a-GaZnO (Ga:Zn = 2:1), Zn atom (neighbours O at 1.91, 1.95, 2.05 and 2.07 Å; nearest metal Ga at 3.08 Å; 4.02 Å from the defect) at interstitial H (charge 0; as H on metal; nearest metals Zn at 1.7 Å, Zn at 2.8 Å, Ga at 3.2 Å, Ga at 3.3 Å and Ga at 3.4 Å) by DFT-r2SCAN (remark: a learned potential made the glass; this form is never the stable one in HSE06) => s-like net spin within the atom's PAW radius 0.000 electrons, spin-up minus spin-down p occupancy of the atom's PAW sphere 0.001 electrons, l = 2 spin population in the atom's PAW augmentation sphere 0.008 electrons
a-GaZnO (Ga:Zn = 1:1), Zn atom (neighbours O at 1.98, 1.99 and 2.02 Å; H at 1.93 Å; nearest metal Ga at 2.92 Å; 1.77 Å from the defect) at an O vacancy holding one H (charge 0; as H on metal; the missing O was bonded to 2 Ga and 1 Zn; nearest metals Zn at 1.8 Å, Ga at 1.9 Å, Ga at 2.1 Å, Zn at 3.4 Å and Ga at 3.5 Å) by DFT-r2SCAN (remark: a learned potential made the glass; this form is never the stable one in HSE06) => s-like net spin within the atom's PAW radius 0.014 electrons, spin-up minus spin-down p occupancy of the atom's PAW sphere 0.013 electrons, l = 2 spin population in the atom's PAW augmentation sphere 0.013 electrons